DFT results

Al2Pd2La (P4/nmm) by r2SCAN, for the best-conducting or the mean polarisation (remark: above a zero of ε1 at 3.17 eV that is too damped to count) → energy of the lowest-lying plasmon mode for the most conducting or the mean polarization 12.22 eV
CoThC2 (Amm2) by r2SCAN, for the best-conducting or the mean polarisation (remark: above a zero of ε1 at 0.71 eV that is too damped to count) → energy of the lowest-lying plasmon mode for the most conducting or the mean polarization 16.03 eV
Rh12Sr2Si7 (P-6) by r2SCAN, for the best-conducting or the mean polarisation (remark: above a zero of ε1 at 0.87 eV that is too damped to count) → energy of the lowest-lying plasmon mode for the most conducting or the mean polarization 17.68 eV
AlScGe (Cmcm) by r2SCAN, for the best-conducting or the mean polarisation (remark: above a zero of ε1 at 0.76 eV that is too damped to count) → energy of the lowest-lying plasmon mode for the most conducting or the mean polarization 16.18 eV
Bi12WO20 (I23) by r2SCAN, for the best-conducting or the mean polarisation (remark: above a zero of ε1 at 1.02 eV that is too damped to count) → energy of the lowest-lying plasmon mode for the most conducting or the mean polarization 10.92 eV
PdTe5 (P2/m) by r2SCAN, for the best-conducting or the mean polarisation (remark: above a zero of ε1 at 6.33 eV that is too damped to count) → energy of the lowest-lying plasmon mode for the most conducting or the mean polarization 17.76 eV
BaMg5Au2 (Immm) by r2SCAN, for the best-conducting or the mean polarisation → energy of the lowest-lying plasmon mode for the most conducting or the mean polarization 9.13 eV
ZnZr2 (I4/mmm) by r2SCAN, for the best-conducting or the mean polarisation (remark: above a zero of ε1 at 0.65 eV that is too damped to count) → energy of the lowest-lying plasmon mode for the most conducting or the mean polarization 15.46 eV
Sc4SiS2 (C2/m) by r2SCAN, for the best-conducting or the mean polarisation (remark: above a zero of ε1 at 0.65 eV that is too damped to count) → energy of the lowest-lying plasmon mode for the most conducting or the mean polarization 13.80 eV
C36 Ni2Mg by r2SCAN, for the best-conducting or the mean polarisation (remark: above a zero of ε1 at 3.70 eV that is too damped to count) → energy of the lowest-lying plasmon mode for the most conducting or the mean polarization 11.37 eV
NbSr2O4 (I4/mmm) by r2SCAN+rVV10, for the best-conducting or the mean polarisation → energy of the lowest-lying plasmon mode for the most conducting or the mean polarization 1.73 eV
Al10Re2Th (Cmcm) by r2SCAN, for the best-conducting or the mean polarisation (remark: above a zero of ε1 at 0.51 eV that is too damped to count) → energy of the lowest-lying plasmon mode for the most conducting or the mean polarization 17.15 eV
Ba3Nb16O23 (Cmmm) by r2SCAN, for the best-conducting or the mean polarisation (remark: above a zero of ε1 at 0.63 eV that is too damped to count) → energy of the lowest-lying plasmon mode for the most conducting or the mean polarization 13.20 eV
GaZn3Cu4 (P4/mmm) by r2SCAN, for the best-conducting or the mean polarisation → energy of the lowest-lying plasmon mode for the most conducting or the mean polarization 13.92 eV
SmTaN2 (Pnma) by r2SCAN, for the best-conducting or the mean polarisation (remark: above a zero of ε1 at 2.41 eV that is too damped to count) → energy of the lowest-lying plasmon mode for the most conducting or the mean polarization 3.13 eV
NbHfN2 (P4/mmm) by r2SCAN, for the best-conducting or the mean polarisation (remark: above a zero of ε1 at 3.69 eV that is too damped to count) → energy of the lowest-lying plasmon mode for the most conducting or the mean polarization 16.41 eV